Computed values

mBJ predicts that Sr2HgP2 [Ibam, #72] has a mean electron mass of 0.87 electron masses.
DFT (LDA) predicts that YSc2InN4 [I4/mmm, #139] (under +6.75% shear between [110] and [001]) has a mean electron mass of 0.31 electron masses.
DFT-r2SCAN predicts that PbFCl-type BaFI has a mean electron mass of 0.47 electron masses.
DFT-PBEsol predicts that ordered In0.5Ga0.5YN2 [P-42m, #111] has a mean electron mass of 0.22 electron masses.
DFT (LDA) predicts that ordered Ge0.25Si0.75O2 [P3, #143] (+1.6% axial strain along [0001] at fixed cross-section) has a mean electron mass of 1.25 electron masses.
In the lab, unstrained AlAs (F-43m) shows an electron mass of 0.71 m_e (density-of-states, X minimum). RPBE predicts that zinc-blende AlAs (uniaxial strain ε = +1.5% along [111]) has a mean electron mass of 0.33 electron masses.
DFT-PBE gives ordered Hf0.5Zr0.5Ge0.5Si0.5O4 [I-4, #82] a mean electron mass of 1.63 electron masses.
optB88-vdW predicts that HfSnO4 [P-3m1, #164] has a mean electron mass of 0.43 electron masses.